First-principles data

| compound | symmetry | case | method | result |
|---|---|---|---|---|
| triclinic LiCu4B10C10N10I5 | P1, #1 | gap: HSE06, wavelength: 589, thickness: 500 | r2SCAN with spin-orbit coupling, by independent particles and with the shift to HSE06's gap, at long wavelengths | n(0) (IPA, with SOC) 2.62; zero-frequency IPA birefringence including spin–orbit interaction 1.228 |
| orthorhombic MgMoTeO6 | P21212, #18 | - | r2SCAN+rVV10 | crystal density 4.91 g cm⁻³; signed distance to the hull of all other phases (positive above) 11 meV per atom; atomisation energy per atom 5.10 eV atom⁻¹ |
| ScMnPd2 | P4/mmm | - | r2SCAN meta-GGA | magnetic moment per atom 0.00 μB/atom |
| (10-1)-oriented monoclinic HgCd3Sb3As2P3 surface | P21, #4 | - | r2SCAN meta-GGA | specific surface energy 0.42 J/m^2 |